We ran HSE06 on r2SCAN geometries on an O atom (bonded to 2 In and 1 Ga; 3.85 Å from the defect) at interstitial H (charge -1; as a hydroxyl; nearest metals Ga at 2.5 Å, Ga at 2.7 Å, In at 2.8 Å, Ga at 3.2 Å and Zn at 3.2 Å) in amorphous-phase InGaZnO4 (remark: such values missed their lab check; a learned potential made the glass; it may ionize in a larger cell; metals trap two of the electrons, and in HSE06 such forms are almost never as stable as charge +1; includes a lasting rearrangement of the glass) and found that its quadrupole coupling C_Q of ¹⁷O is 4.58 MHz.

When AlMe3 adsorbed on amorphous SiO2 with 4.1 OH per nm² (molecularly adsorbed at 0.69 per nm²) is calculated with r2SCAN+rVV10 (remark: one small patch, and a learned potential made the glass; the surface is metastable, as it has a lower form; at best metastable, as a reacted form is lower in r2SCAN+rVV10), the deformation energy of the surface is 0.16 eV, the deformation energy of the adsorbate is 0.25 eV, the interaction energy of the deformed adsorbate and surface is -1.56 eV and the nonlocal dispersion term of the adsorption energy is -0.23 eV.